{"formula": "ZnO containing 10^15.4 Li atoms/cm³, grown at 1000 °C and anion richness 1 (0 = anion-poor, 1 = anion-rich)", "xc": "r2SCAN", "Fermi energy ε_F at a temperature of 300 K [eV]": 0.268, "log₁₀ of the solubility C_sol in cm⁻³": 20.86, "dopant supersaturation [eV]": -2.00}